{"formula": "Ga3BAs4", "sg": "#215", "xc": "r2SCAN", "effective mass of electrons [m₀]": 0.22}
{"formula": "Ga2PAs", "sg": "R3m", "case": "on the lattice of In2PAs", "xc": "PBEsol", "remark": "without LO-TO splitting", "highest phonon wavenumber at q = 0 (without LO–TO splitting) [cm⁻¹]": 281}
{"formula": "ScSbI6", "case": "2D sheet", "xc": "PBEsol", "lowest zone-center optical phonon frequency (negative if imaginary) [cm⁻¹]": 31.60}
{"formula": "delta′-NbN", "xc": "rSCAN", "electronic density of states near the Fermi level (within about 0.2 eV) [states/eV per atom]": 0.191, "average vF [10⁵ m/s]": 4.383}